When the (112) facet of In7Pt4La3 (#12) is calculated with RPBE, the RPBE ΔE_ads(*H) is -0.20 eV, the ΔE_OH* (RPBE) is -0.97 eV and the RPBE adsorption energy difference ΔE_H − ΔE_OH is 0.77 eV.
When the (210) surface of MoNiB2 (Pnma) is calculated with RPBE (remark: on (210), next to B, Mo and Ni), the DFT-RPBE N2 dissociation barrier starting from the gas-phase molecule is 1.04 eV and the RPBE dissociative adsorption energy of N2 (adjacent fragments) is -0.81 eV.
We ran r2SCAN on the (13-3) facet of Sr4GeN4 (#15) (remark: perhaps lowered by a distortion) and found that its surface formation energy is 0.80 J/m².
When YCo8O16P3F4 (#1) is calculated with r2SCAN+U, the maximum atomic magnetic moment μ_max is 2.85 μ_B, the net magnetization is 0.00 T and the magnetic energy difference ΔE = E_other − EFM (lowest-energy other order) is -27.3 meV per magnetic atom.